At the QSGW with the vertex level, K₂AuBi (Cmcm, No. 63) shows a fundamental gap from vertex-corrected quasiparticle self-consistent GW of 1.98 eV and a vertex-corrected QSGW direct band gap of 2.08 eV. According to QSGW with the vertex, ordered GaSb₀.₈₇₅P₀.₁₂₅ (F4̄3m, No. 216) has a fundamental gap from vertex-corrected quasiparticle self-consistent GW of 0.40 eV. Experiment gives GaAs (F-43m) a band gap of 1.43 eV (zincblende) and a band gap of 1.4 eV (cubic, 298 K). According to QSGW with the vertex, zinc blende GaAs (F4̄3m, No. 216) has a fundamental gap from vertex-corrected quasiparticle self-consistent GW of 1.38 eV and a vertex-corrected QSGW direct band gap of 1.38 eV. According to QSGW with the vertex, Ag₂ZnSnS₄ (I4̄2m, No. 121) has a fundamental gap from vertex-corrected quasiparticle self-consistent GW of 1.84 eV and a vertex-corrected QSGW direct band gap of 1.84 eV.